Within optB88-vdW//rev-vdW-DF2, the reaction Co(CH3CH(CH2)NC(CH3)NCH(CH3)CH3)(iPr-amd)* → Co(iPr-amd)* + CH3CH(CH2)NC(CH3)NCH(CH3)CH3* on Al/Co-terminated CoAl(110) (iPr-amd: N,N'-diisopropylacetamidinate) (remark: the same calculation in rev-vdW-DF2 missed its lab check; the program warned about an electronic state) is found to have a barrier height from the adsorbed reactant to the transition state of 1.02 eV.
Within r2SCAN+rVV10, the reaction Ru(cymene)(chd) → Ru(cymene)* + chd* (with further changes of bonds; Ru(cymene)(chd) = (1,3-cyclohexadiene)(p-cymene)ruthenium) on bare C54-TiSi2(001) (1.57 nm² cell) (remark: not checked against measurements; the slab has a lower form) is found to have a final-state energy with products adsorbed, relative to reactants at infinite separation of -3.88 eV.
An O atom (bonded to 2 In and 1 Zn; 1.79 Å from the defect) at interstitial H (charge +1; as a hydroxyl; nearest metals Ga at 2.3 Å, Ga at 2.6 Å, In at 2.8 Å, In at 3.1 Å and In at 3.1 Å) in a-InGaZnO4 (cooling rate 3 K/ps) was studied in LAK on r2SCAN geometries (remark: such values missed their lab check; a learned potential made the glass), where its electric quadrupole coupling constant C_Q of the O-17 nucleus equals 2.59 MHz.
Substitutional Zn on the Y site (ZnY) in Al3YN4 (Cm) (an ordered alloy) was studied in DD-RSH-CAM (remark: this method missed its lab check), where its E(0/+) - E_VBM equals 1.20 eV, its E_CBM - E(0/+) equals 3.06 eV, its E(-/0) - E_VBM equals 1.59 eV and its E_CBM - E(-/0) equals 2.68 eV.
the second transition state in the aqueous cleavage of the Si-O bond of Si(OH)2-O in the ring Si(OH)2O(SiH2O)2 (a cluster model of strained SiO2) by acid hydrolysis with H3O⁺ (3 further explicit waters, etchant at 1 mol/L, associative path; at this point: H transfer) was studied in B3LYP-D4/C-PCM, where its d(Si–O) for the bond to the leaving group equals 1.885 angstrom and its magnitude of the imaginary vibrational frequency equals 558 cm-1.
the dissociation of gaseous CS into C and S atoms was studied in CCSD(T)//ωB97X-D3(BJ) (remark: not checked against measurements), where its bond dissociation energy at 0 K equals 7.24 eV.
Within rev-vdW-DF2//r2SCAN+rVV10, an inhibitor layer of ethanol (bound by EtOH → C2H5O* + ½ H2) on bare W(110) surface (1.48 nm² cell) (remark: r2SCAN+rVV10 missed its lab check on layers' densities and losses) is found to have a reaction energy per additional molecule on increasing the coverage from 5.4 to 6.1 nm⁻² of -0.82 eV, a reaction energy per additional molecule on increasing the coverage from 6.1 to 6.7 nm⁻² of -0.77 eV and a reaction energy per additional molecule on increasing the coverage from 6.7 to 7.4 nm⁻² of -0.02 eV.
Within CCSD(T)//ωB97X-D3(BJ), I⁺ fragment ion production via e⁻ + C2H5I → C2H5 + I⁺ + 2e⁻ in the gas phase (parent molecule: iodoethane) is found to have a reaction threshold energy from thermochemistry at 0 K of 12.57 eV.
Substitutional Sc (ScC) in diamond (C) (in its lowest form at each charge) was studied in r²SCAN (remark: the spin is unsure), where its minimum principal component of the elastic dipole tensor, charge state +1, Fermi level at the valence band maximum (positive for expansion) equals 24.1 eV, its intermediate principal value of the force dipole tensor (elastic dipole, positive for dilation of the crystal) in the +1 charge state, EF at the valence band top equals 31.8 eV and its most positive principal value of the elastic dipole tensor for charge state +1, Fermi level pinned at the VBM (positive for an expansive defect) equals 53.1 eV.
Within r2SCAN with HSE06 band edges, substitutional Ru on the Ge site (RuGe) in ordered Ge0.25Si0.75 (P-4m2) (an ordered alloy, with the pure elements as reservoirs) (remark: not checked against measurements) is found to have a ΔHf (EF = E_VBM + Eg/2) of 0.83 eV and a lowest-formation-energy charge state at midgap of 0.00 e.
Within HISS + transition-state theory with a kT/h prefactor, a Si₂Ge≡Ge• centre near the SiO2/relaxed Si0.5Ge0.5(001) interface (0.9 Å into the Si0.5Ge0.5 from interface 1, total charge 0, reaction: Ge• + HF → Ge-F + H) (remark: one path at one site in one model; the released atom ends up bonded, not free; not checked against measurements) is found to have a log10 of the ZPE-corrected forward rate constant in s⁻¹ at 125 °C of -3.8 and a log10 of the ZPE-corrected forward rate constant in s⁻¹ at 400 °C of 3.3.
Within r²SCAN, Mg3Hg (P63/mmc) (r2SCAN structure) is found to have a product of bulk resistivity and electron mean free path for current along a, with constant mean free path of 18.3 ×10⁻¹⁶ Ω m², a c-axis ρ₀λ figure of merit in the constant-mean-free-path approximation of 24.9 ×10⁻¹⁶ Ω m² and a ρ×λ figure of merit (constant mean free path, from the isotropic average of the conductivity tensor) of 20.0 ×10⁻¹⁶ Ω m².
Within HSEsol, substitutional Zn on the Cu site (ZnCu) in cuprite Cu2O (in its lowest form at each charge) (remark: not checked against measurements) is found to have a minimum principal component of the elastic dipole tensor, charge state -1, Fermi level at the valence band maximum (positive for expansion) of 1.1 eV, an intermediate principal value of the force dipole tensor (elastic dipole, positive for dilation of the crystal) in the -1 charge state, EF at the valence band top of 1.8 eV and a most positive principal value of the elastic dipole tensor for charge state -1, Fermi level pinned at the VBM (positive for an expansive defect) of 3.6 eV.
Within LDA, Pca2₁ Hf0.75Zr0.25O2 with 3.12% Sr on cation sites, compensated by vacancies on 1.56% of O sites (stress-free, one quasi-random Hf23Zr8SrO63 cell) (remark: not checked against measurements) is found to have a unit-cell edge length a of 5.201 angstrom, a unit-cell parameter b of 4.992 angstrom and a lattice constant c of 5.029 angstrom.
CuIrB (Fdd2) (r2SCAN structure, axes c < a < b) was studied in HSE06, where its ballistic-limit conductance per cross-sectional area, current crossing the (001) plane equals 0.181 ×10¹⁵ S/m², its ballistic-limit conductance per cross-sectional area, current crossing the (100) plane equals 0.136 ×10¹⁵ S/m², its ballistic-limit conductance per cross-sectional area, current crossing the (010) plane equals 0.156 ×10¹⁵ S/m², its ballistic-limit conductance per cross-sectional area, current crossing the (110) plane equals 0.154 ×10¹⁵ S/m², its ballistic-limit conductance per cross-sectional area, current crossing the (101) plane equals 0.171 ×10¹⁵ S/m² and its ballistic-limit conductance per cross-sectional area, current crossing the (011) plane equals 0.176 ×10¹⁵ S/m².
the gas-phase dissociative electron attachment e⁻ + TiCl3(OtBu) → TiCl3⁻ + OtBu was studied in B2GP-PLYP-D3(BJ)//ωB97X-D3(BJ) (remark: not checked against measurements), where its reaction threshold energy from thermochemistry at 0 K equals 2.54 eV.
Within r2SCAN+rVV10, perovskite SrTiO3 with 1 Zn for Sr in 8 formula units (stress-free, space group Amm2, pseudocubic axes a ≤ b ≤ c) (remark: not checked against measurements; omits the quantum motion that keeps real SrTiO3 non-polar; includes local shifts around the defects) is found to have an avg. Ti polar shift ∥ a of 0.000 angstrom, a mean Ti polar displacement ⟨ub⟩ of 0.113 angstrom and an average polar displacement of Ti along c of 0.113 angstrom.
The reaction O-H* + Mo(NtBu)2(NMe2)2 → O-Mo(NtBu)2(NMe2)* + HNMe2 (first ligand exchange) on hydroxylated monoclinic HfO2(-111) surface with terminal and bridging OH densities of 2.3 and 2.3 nm⁻², respectively (1.31 nm² cell) was studied in rev-vdW-DF2//r2SCAN+rVV10 (remark: not checked against measurements), where its precursor-state adsorption energy before reaction (negative = bound) equals -1.50 eV, its overall reaction energy, from separated reactants to separated products equals -0.96 eV, its best-site reaction energy including product desorption, from separated reactants to separated products (best of the sites found) equals -2.20 eV, its E(adsorbed products) − E(separated reactants), before desorption equals -1.73 eV and its desorption energy of the volatile product equals 0.77 eV.
cleavage of iodine from surface-bound SiI2OH, with SiIOH and I both staying adsorbed, on tetragonal MoSi2(112) terminated by silicon was studied in harmonic transition-state theory on optB88-vdW//rev-vdW-DF2 (remark: the same calculation in rev-vdW-DF2 missed its lab check on barriers), where its log10(kf/s⁻¹) at 200 °C equals 11.2, its log10(kf/s⁻¹) at 300 °C equals 11.4, its log10(kf/s⁻¹) at 400 °C equals 11.5 and its log10 of the reverse rate coefficient in s⁻¹ per surface site at 300 °C, for unit coverages of the reacting species equals 8.5.
An O atom (bonded to 1 In and 3 Zn; 2.99 Å from the defect) at an O vacancy holding one H (charge -1; as H on metal; the missing O was bonded to 2 In and 1 Ga; nearest metals Ga at 1.8 Å, In at 1.8 Å, In at 2.0 Å, Ga at 3.2 Å and Ga at 3.2 Å) in amorphous 1:3:2 indium-gallium-zinc oxide was studied in r²SCAN (remark: such values missed their lab check; a learned potential made the glass; it may ionize in a larger cell; metals trap two of the electrons, and in HSE06 such forms are almost never as stable as charge +1), where its electric quadrupole coupling constant C_Q of the O-17 nucleus equals -2.55 MHz and its η (EFG) equals 0.22.
a single copper adatom on copper (100) with gold on a quarter of the top-layer lattice sites was studied in transition-state theory on RPBE with r2SCAN+rVV10's prefactor (remark: not checked against measurements; the added element's arrangement is assumed), where its k_hop per path along the easiest direction (T = 25 °C) equals 5500 s⁻¹, its k_hop per path along the easiest direction (T = 100 °C) equals 330000 s⁻¹, its k_hop per path along the easiest direction (T = 250 °C) equals 3.4e+07 s⁻¹ and its k_hop per path along the easiest direction (T = 400 °C) equals 4.5e+08 s⁻¹.
Within ωB97M-V/SMD//B3LYP-D4 with 12 explicit outer waters, the uncharged aqueous species [TaO(C2H4NO2)2(OH)(H2O)] (pentagonal bipyramidal, singlet, ligand bound by 2 amine N and 2 carboxyl O; ligand, in any protonation state: glycinate) is found to have a total charge on the outer waters from IAO population analysis of -0.10 e.
an isolated pair of neutral Cl and Zr atoms (lowest electronic state found, head-on collision, by centre-of-mass energy) was studied in scalar-relativistic ωB97M-V (remark: not checked against measurements), where its distance of closest approach r0 at E = 1 eV equals 1.731 angstrom, its distance of closest approach r0 at E = 3 eV equals 1.672 angstrom, its distance of closest approach r0 at E = 10 eV equals 1.532 angstrom, its distance of closest approach r0 at E = 30 eV equals 1.327 angstrom, its distance of closest approach r0 at E = 100 eV equals 1.048 angstrom and its distance of closest approach r0 at E = 300 eV equals 0.795 angstrom.
Within transition-state theory on rev-vdW-DF2//r2SCAN+rVV10, the reaction WF6 → WF5* + F* at a full inhibitor layer of aniline (bound by aniline + OH* → C6H6N* + H2O; 4.5 per nm²) on non-crystalline Al2O3 with 7.2 surface OH groups per square nanometer (1.11 nm² cell, gas at 10 Pa) (remark: not checked against measurements; a higher saddle may lie on the way; one patch of a glass that a learned potential made; the slab has a lower form; with estimated vibrations) is found to have a decadic logarithm of the rate coefficient in s⁻¹ for reaction out of the adsorbed state at 400 °C of -9.2.
Within rev-vdW-DF2, CH3OH adspecies on the Si termination of NiSi2(111) (remark: this method missed its lab check on binding energies) is found to have an adsorption free energy in the harmonic approximation at 200 °C and 10 Pa of 0.70 eV, an adsorption free energy in the harmonic approximation at 300 °C and 10 Pa of 0.93 eV and an adsorption free energy in the harmonic approximation at 400 °C and 10 Pa of 1.16 eV.
Within LAK on r2SCAN geometries, an O atom (bonded to 2 In, 1 Ga and 1 Zn; 2.73 Å from the defect) at an O vacancy holding one H (charge +1; as H on metal; the missing O was bonded to 2 In and 2 Ga; nearest metals In at 2.0 Å, Ga at 2.3 Å, In at 2.3 Å, Ga at 2.4 Å and In at 2.9 Å) in amorphous 3:2:1 indium-gallium-zinc oxide (remark: such values missed their lab check; a learned potential made the glass) is found to have an electric quadrupole coupling constant C_Q of the O-17 nucleus of -4.13 MHz.
Within rev-vdW-DF2, the reaction of adsorbed AlH(CH3)2 with adsorbed TiBr4 to give adsorbed AlH(CH3)2Br and adsorbed TiBr3 on Al-terminated γ-TiAl(110) (remark: the barrier may be too low, as DFT didn't follow the whole path) is found to have a length of the breaking Ti-Br bond in the transition state of 4.68 angstrom, an Al–Br distance in the transition state, forming bond of 2.33 angstrom, an imaginary frequency of the transition state (magnitude, rigid slab) of 72 cm-1, a total net Bader charge of the adsorbed species in the TS geometry of -1.82 e and a zero-point vibrational energy correction to the forward reaction barrier of 0.00 eV.
Within rev-vdW-DF2, Ta(CH3)Cl2* → Ta(CH3)Cl* + Cl* on the Al-terminated Al3Ta(110) surface (remark: this method missed its lab check) is found to have a barrier height from the adsorbed reactant to the transition state of 0.51 eV.
Within rev-vdW-DF2, SiCl4/Ta(110), clean surface (coverage 0.81 per nm², intact) (remark: at best metastable, as a reacted form is lower in r2SCAN+rVV10) is found to have a shortest adsorbate–surface Cl–Ta distance of 2.95 angstrom.
Within harmonic transition-state theory on rev-vdW-DF2, the surface step AlH3Cl* + Cu* ⟶ AlH2Cl* + CuH* on θ-CuAl2(001) terminated by Al (remark: this method missed its lab check on barriers; the surface itself rearranges; the saddle has no imaginary mode on a rigid slab) is found to have a log10(kf/s⁻¹) at 200 °C, per site at unit coverages of 10.2, a log10(kf/s⁻¹) at 300 °C, per site at unit coverages of 10.7 and a log10(kf/s⁻¹) at 400 °C, per site at unit coverages of 11.0.
interstitial H in a non-crystalline In-Ga-Zn mixed oxide (In:Ga:Zn = 1:3:6 by moles of metal) (154-atom sample no. 2) was studied in HSE06 (remark: a learned potential made the glass; the activation energy is too high, to judge by measurements), where its migration energy for long-range transport measured from the global-minimum site, charge state +1 equals 1.30 eV.
Within LDA, rutile-type TiO2 with 1 Be on the Ti sublattice and 2 F on the O sublattice per 8-formula-unit cell (lowest arrangement found, stress-free, space group Cm, the ideal rutile cell's axes a ≤ b) (remark: the same calculation in r2SCAN+rVV10 missed its lab check; the cell is polar, so this may be a frozen ferroelectric's response; undoped rutile TiO2 comes out much too soft) is found to have a soft-mode frequency along the a axis of 89 cm-1, a b-axis soft-mode frequency of 113 cm-1, a soft TO mode frequency for E ∥ c of 96 cm-1, a ratio of the soft-mode dielectric strength to the ionic permittivity along a of 0.13, a Δε_soft/ε_ion along b of 0.11 and a soft-mode fraction of the ionic dielectric constant along c of 0.12.